Computed values

Task: estimate the derived from G0W0 from r2SCAN result for chalcopyrite MgSnP<sub>2</sub> (start: r²SCAN).
Answer: calculated G0W0 bandgap mismatch relative to a target of 2.3 eV 0.01 eV

Q: What does derived from G0W0 from r2SCAN give for LiLuC [#216] (start: r²SCAN)?
A: The calculated G0W0 bandgap mismatch relative to a target of 2.3 eV is 0.89 eV.

Q: What does derived from G0W0 from r2SCAN give for LuCdCCl [#164] (start: r²SCAN)?
A: The calculated G0W0 bandgap mismatch relative to a target of 2.3 eV is 0.05 eV.

Task: estimate the derived from G0W0 from r2SCAN result for Mg<sub>2</sub>Al<sub>2</sub>Se<sub>5</sub> [#164].
Answer: calculated G0W0 bandgap mismatch relative to a target of 2.3 eV 0.50 eV

Task: estimate the derived from G0W0 from r2SCAN result for LiIn2PS2 [P-4m2] (start: r²SCAN).
Answer: calculated G0W0 bandgap mismatch relative to a target of 2.3 eV 0.00 eV